We ran r2SCAN+rVV10 on an F atom (bonded to Ir of the surface) of intact adsorbed ClF3 on Ir(111) slab with a p(2×2) array of O adatoms in threefold fcc positions (¼ monolayer) (adsorbate coverage of 0.98 per nm²) (remark: partly dissociated, with a bond stretched by over 18%; at best metastable, as a reacted form is lower) and found that its adsorbate–surface F–Ir bond length is 2.06 Å and its vertical position with respect to the top non-H surface atom prior to adsorption is 0.8 Å.